## Zn2Sn2SeTe3 [R3m, No. 160]
HSE results
remark: doubtful: it includes the strain energy of another functional's geometry
ΔH_f: -0.29 eV/atom

## TiNbAu [P4/nmm, No. 129]
GGA-PBEsol results
ΔH_f: -0.32 eV/atom

## CaZnSSe [Pmm2]
DFT-LDA results
ΔH_f: -1.23 eV/atom

## Mg3AsClI2 [Pm, No. 6]
DFT-LDA results
ΔH_f: -1.20 eV/atom

## CaLaIrGa [Amm2, No. 38]
GGA-PBEsol results
ΔH_f: -0.57 eV/atom

## Cd4Br3Cl5 [Pm, No. 6]
r2SCAN+D4 results
ΔH_f: -1.35 eV/atom

## Nb2MoRu [P4/mmm, No. 123]
HSE results
remark: doubtful: it includes the strain energy of another functional's geometry
ΔH_f: -0.38 eV/atom

## D022 MoNi3
HSE results
ΔH_f: 0.11 eV/atom

## InGa2Al2Sb5 [Imm2, No. 44]
DFT-LDA results
ΔH_f: -0.13 eV/atom

## Co3PtMn4 [Im-3m, No. 229]
r²SCAN results
ΔH_f: -0.27 eV/atom

## MnPd3O6 [Cmmm, No. 65]
r²SCAN results
ΔH_f: -0.89 eV/atom

## Sr3Zn2P4 [C2/m]
PET-MAD-S 1.6 (machine-learned potential) results
ΔH_f: -1.04 eV/atom

## IrCu2 [P-3m1, No. 164]
rSCAN results
ΔH_f: 0.06 eV/atom

## Si3P4 [P63/m, No. 176]
PET-OMat-S (machine-learned potential) results
ΔH_f: 0.07 eV/atom

## Cs6OTeS [P3m1, No. 156]
optPBE-vdW results
ΔH_f: -1.16 eV/atom

## ZnIr2Sn2 [P-3m1, No. 164]
HSE results
ΔH_f: -0.32 eV/atom

## Y3Ni2O6 [I4/mmm]
TM results
remark: doubtful: it includes the strain energy of another functional's geometry
ΔH_f: -2.67 eV/atom

## PbSnSeS [Pmm2, No. 25]
GGA-PBEsol results
ΔH_f: -0.49 eV/atom

## TaNi2 [P6/mmm]
DFT-LDA results
ΔH_f: -0.20 eV/atom

## ZnIn6SiN8 [P-42m]
r2SCAN+D3(BJ)-ATM results
ΔH_f: -0.26 eV/atom

## HPbSeCl [C2/m]
SCAN results
remark: doubtful: it includes the strain energy of another functional's geometry
ΔH_f: -0.61 eV/atom

## K2SnH6 [P-3m1]
RPA@r2SCAN results
ΔH_f: -0.02 eV/atom

## Li2PbBr4 [C2/m, No. 12]
PET-MAD-S 1.6 (machine-learned potential) results
ΔH_f: -1.55 eV/atom

## AuBe5-type ZrCu5
HSE results
remark: doubtful: it includes the strain energy of another functional's geometry
ΔH_f: -0.10 eV/atom

## AgAuZnGeTe4 [I-4, No. 82]
PET-MAD-S 1.6 (machine-learned potential) results
ΔH_f: -0.19 eV/atom

## K4Na3AgO4 [I-42m, No. 121]
GGA-PBEsol results
ΔH_f: -0.97 eV/atom

## Zr2GaBi3 [P-4m2, No. 115]
PET-OMat-S (machine-learned potential) results
ΔH_f: -0.28 eV/atom

## Cs2AgIrCl6 [Fm-3m]
MS2 results
remark: doubtful: it includes the strain energy of another functional's geometry
ΔH_f: -1.18 eV/atom

## W2TiC3 [Cm, No. 8]
GGA-PBEsol results
ΔH_f: -0.21 eV/atom

## Sr2TeI2 [P-3m1]
rVV10 results
ΔH_f: -1.94 eV/atom

## CaCu3B2 [P6/mmm, No. 191]
SevenNet-l3i5 (machine-learned potential) results
ΔH_f: 0.03 eV/atom

## Mg3WN3 [Cmcm, No. 63]
HSE results
ΔH_f: -0.61 eV/atom